DFT results

TiSn2SiO8 [Cmm2]
functional: MACE-MPA-0 (machine-learned potential)
volume: 10.8 Å³ per atom

TiTaNb2N4 [P4/mmm]
functional: SevenNet-0 (machine-learned potential)
remark: doubtful: it relaxed to a cell whose proportions differ from the given one's by over 8%
volume: 11.0 Å³ per atom